{"compound": "the fcc Cu(111) / 3 F atoms per nm² / fcc Cu(111) junction", "system": "listed from the bottom up, close-packed rows parallel, the two leads aligned", "method": "r²SCAN", "remark": "this method missed its lab check; an idealized interface; the parted faces rebuild", "lowest work of separation over all cuts [J/m²]": 2.35}
{"compound": "third intermediate in the aqueous cleavage of the Si-N bond of Si(NHSiH3)2F-NHSiH3 (a cluster model of silicon nitride) by water (helped by HF)", "system": "3 further explicit waters, etchant at 1 mol/L, associative path; at this point: adduct", "method": "B3LYP-D4/C-PCM", "length of the Si–N bond to the leaving group [Å]": 2.000, "new Si–O bond length [Å]": 1.688, "angle between the newly bound group and the leaving group at the reaction center [degrees]": 85}